Simulation summary

| Compound | Case | Theory | Remark | Result |
|---|---|---|---|---|
| bare Ta(110) surface | surface Ta atom (bonded to 2 H and 10 Ta, and to Si of the adsorbate; 0.1 Å above the adsorbate-free surface's top heavy atom) beside the adsorbed product of the step SiH3* → SiH2* + H* (earlier: SiH4 dissociates at its bond to H), 0.81 nm⁻² coverage | r²SCAN ΔSCF on r²SCAN+rVV10 geometries | its lab check passed, but had no case like this; the product may have lower forms | Ta 4f7/2 core-level binding energy relative to EF (calibrated against one experimental peak) 22.37 eV; Ta 4f7/2 CLS relative to the substrate component 0.80 eV; ΔBE_initial(Ta 4f7/2) vs. substrate peak 0.90 eV; final-state component of the Ta 4f7/2 CLS (referenced to the substrate line) -0.10 eV |
| outward diffusion of B at the TiN(100) surface | B coverage 1.4 nm⁻², lowest-energy subsurface site (depth ≤ 2.15 Å) → lowest-energy adsorption site | rev-vdW-DF2 | not checked against measurements; magnetic, but relaxed without spin; the highest saddle may be that of a move along the surface; the saddle leads to a state with a displaced host atom | overall activation energy (no ZPE) 0.51 eV; zero-point energy (ZPE) contribution to the activation barrier -0.04 eV; attempt frequency ν0 (T = 300 °C) 9.6e+12 s⁻¹ |
| C-type Y2O3 | Ge on the Y site, yttrium site having 6 oxygen neighbours, mean distance 2.28 Å, excess of spin-up over spin-down worth 0 μB at charge +1 and 1 μB at charge 0 | DD-r²SCAN | one charge is never the lowest (negative U); such values missed their lab check | Franck-Condon photoionization energy for electron release from charge 0 4.51 eV |
| amorphous In-Ga-Zn-O (In:Ga:Zn = 1:3:6) | Zn atom (bonded to 4 O; to 5 O without the defect; 2.61 Å from the defect) at an O vacancy (charge 0; the missing O was bonded to 1 Ga and 3 Zn; nearest metals Zn at 1.5 Å, Ga at 2.2 Å, Zn at 2.4 Å, Zn at 2.6 Å and Ga at 3.1 Å) | DFT-r2SCAN | such values missed their lab check; a learned potential made the glass; it may ionize in a larger cell | ⁶⁷Zn NQCC (C_Q) 29.9 MHz; η (EFG) 0.35 |
| chlorinated α-Al2O3(0001) (terminal Cl density 5.1 nm⁻², bridging OH density 5.1 nm⁻²) | reaction O-H* + SiCl4 → O-SiCl3* + HCl (first ligand exchange), periodic cell with a 1.37 nm² cross section | RPBE//r²SCAN+rVV10 | not checked against measurements | reactant Ead (negative for exothermic adsorption) 0.11 eV; reaction energy with reactants and products at infinite separation 2.81 eV; overall reaction energy at the most favourable site found (isolated reactants → isolated products) 3.62 eV; net energy change for adsorption plus surface reaction, starting from separated reactants and excluding product desorption 2.87 eV; energy cost of releasing the product molecule from the surface into the gas phase -0.06 eV |
| the gas-phase protolysis AlH(CH3)2 + CH3C(O)OH → AlH(CH3C(O)O)(CH3) + CH4 | - | ωB97X-D3(BJ) | - | activation entropy ΔS‡ at 298 K and 1 bar for the singlet pathway from isolated reactants -185.6 J/(mol K); ΔZPE‡ (singlet, relative to separated reactants) -1.3 kJ mol⁻¹ |
| wurtzite GaN with Ca on 16.7% of the cation sites and Hf on 16.7% of the cation sites | (0001) film at -2% biaxial strain, one quasi-random Ga32Ca8Hf8N48 cell, uniform polarization reversal through the layered hexagonal structure | DFT-PBEsol | the same calculation in r2SCAN+rVV10 missed its lab check; real films switch at far lower fields | Ec,int from the path's maximum slope, forward direction 31.0 MV/cm; intrinsic coercive field from the maximum slope of the switching path, backward 36.5 MV/cm |
| amorphous In-Ga-Zn oxide (In:Ga:Zn = 2:3:1) | O atom (of a hydroxyl; neighbours Ga at 1.91 Å (which has 4 O), In at 2.25 Å (5 O), Zn at 2.45 Å (5 O); H at 0.982 Å; 0.98 Å from the defect) at interstitial H (charge +1; as a hydroxyl; nearest metals Ga at 2.5 Å, In at 2.7 Å, In at 2.9 Å, Zn at 3.1 Å and Ga at 3.1 Å) | LAK ΔSCF on r²SCAN geometries | a learned potential made the glass; without the cell's charged background, about 0.2 eV higher per unit of positive charge | O 1s core-level shift (CLS) from the mean O binding energy in the pristine film 1.08 eV |